DFT results

Within r2SCAN meta-GGA, zinc diffusion by exchange with a vacancy in molybdenum phosphide (P$\bar{6}$m2) (substitutional on the P site, paired with V_P) is found to have a Bader charge on Zn in the most stable configuration of -0.16 e, a m_Zn, lowest-energy state of 0 μ_B, a defect relaxation volume in the ground state of -3.4 Å3, a nearest zinc-molybdenum separation in the lowest-energy state of 2.54 Å and a nearest zinc-phosphorus separation in the lowest-energy state of 3.12 Å.
An arsenic monovacancy complexed with zinc on the gallium site in CuAu-I ordered In$_{0.5}$Ga$_{0.5}$As (In and Ga in alternate (001) planes (the real alloy is mostly random), charge 0, atom: Zn with 3 As at 2.39 to 2.40 Å, part of the defect) was studied in r2SCAN meta-GGA (remark: the vacancy's electrons may be shared out unevenly), where its QTAIM atomic charge of Zn in the ground state equals 0.54 e.
Within r2SCAN on r2SCAN+rVV10 geometries, a surface Zn atom (bonded to 4 O; 1.3 Å below the adsorbate-free surface's top heavy atom; one of 2 alike) beside intact adsorbed H2O2 on hydroxyl-covered wurtzite-type ZnO(0001) bearing 5.6 bridge-bonded OH groups per square nanometer (coverage 0.92 × 10¹⁴ cm⁻²) (remark: the slab has an unscreened polarization field; at best metastable, as a reacted form is lower; a bond of the surface opens) is found to have a Q$_{Bader}$ of Zn (ground state) of 1.29 e, a Bader charge of Zn with the core hole (hole charge included) of 1.85 e and a range (max − min) of Zn 2p3/2 shifts over like atoms in the initial-state approximation of 0.07 eV.
an added Zn atom in a-Ru$_{37}$Ta$_{37}$N$_{26}$ (largest-void insertion with ionic relaxation, mean of the per-site values) was studied in r2SCAN meta-GGA (remark: a learned potential made the glass), where its Bader effective charge of Zn at its stable site, positive for electron loss equals 0.22 e, its Zn Bader volume at the local minimum equals 12.5 Å3, its magnetic moment of Zn at rest equals 0 μ_B and its relaxed NN distance around Zn equals 2.17 Å.